Calculated properties

compound  symmetry  system  theory  remark  frequency below which phonons carry 50% of the heat [THz]  phonon mean free path (MFP) at which cumulative κ reaches 50% of the total [nm]
zinc-blende indium phosphide  -  Al_In center, neutral, 1e20 defects/cm³, 300 K, relaxation-time approximation  r²SCAN + T-matrix and Boltzmann transport  this method missed its lab check  1.3  500
wurtzite aluminum nitride  P6_3mc  Si_Al center, charge +1, no free-carrier scattering, 1e20 defects/cm³, 300 K, relaxation-time approximation  r²SCAN + T-matrix and Boltzmann transport  this method missed its lab check on dopants that give free carriers; the defect's scattering is probably a little low  4.8  330
zinc-blende boron arsenide  -  N_As center, neutral, 1e20 defects/cm³, 300 K, relaxation-time approximation  HSE06 (partly with r²SCAN force constants) + T-matrix and Boltzmann transport  the same calculation in r2SCAN missed its lab check  3.6  400
4H-silicon carbide  P6_3mc  Co_Si center, 4H polytype, hexagonal (h) Si site, charge -2, 3 unpaired electrons, no free-carrier scattering, 1e20 defects/cm³, 300 K, relaxation-time approximation  r²SCAN + T-matrix and Boltzmann transport  this method missed its lab check on dopants that give free carriers; the defect's scattering is probably a little low; leaves out scattering by the defect's spin or reorientation  2.6  1500